DFT results

Formula; Space group; Theory; Result
Ga2GeSe; I-42d; the study of doping limits (r2SCAN+rVV10, against HSE06's band edges); "p-type pinning level E_pin − E_VBM 0.12 eV; E_C − E_F at the n-type doping limit 0.22 eV"
orthorhombic CaNb2O6; Pbcn, #60; the study of doping limits (r2SCAN, against HSE06's band edges); p-type pinning level E_pin − E_VBM 1.76 eV
orthorhombic Sr3SiCl2; Immm, #71; the study of doping limits (r2SCAN+rVV10, against HSE06's band edges); p-type pinning level E_pin − E_VBM -0.33 eV
orthorhombic Li2B2Se5; Cmcm, #63; the study of doping limits (r2SCAN+rVV10, against HSE06's band edges); p-type pinning level E_pin − E_VBM 0.12 eV